Crystal & Symmetry & Case & Functional & Volume [Å³ per atom] \\
\hline
B2DyFe3 & P6/mmm, no. 191 & - & PBEsol & 10.6 \\
Zr3Ir2Cu & Cmmm & -3% uniaxial strain along [001] & r2SCAN & 17.6 \\
Mo2O8W & P-3m1, no. 164 & (001) biaxial strain, ε = +2% & rev-vdW-DF2 & 15.5 \\
Mo2Se8Zr & P-3m1, no. 164 & - & LDA & 26.2 \\
AsBBaS4 & C2/m, no. 12 & - & HSE06 & 26.0 \\
Ba4Nb2O9 & P63/m, no. 176 & - & SevenNet-l3i5 (machine-learned potential) & 18.4 \\
β-F2Kr & - & at a pressure of 4 GPa & HSE06+D3 & 17.3 \\
NaBrF2 & R-3m & at 10 GPa & LDA & 14.0 \\
NY5 & R-3m, no. 166 & [1-100] axis strained uniaxially by -2.25% & r2SCAN & 26.6 \\
La2HfSn2 & Immm & - & r2SCAN & 30.2 \\
Cu9GeZn2 & P4/mmm, no. 123 & - & MS0 & 11.8 \\
CaGeSe4SnSr & P-1, no. 2 & - & r2SCAN & 27.8 \\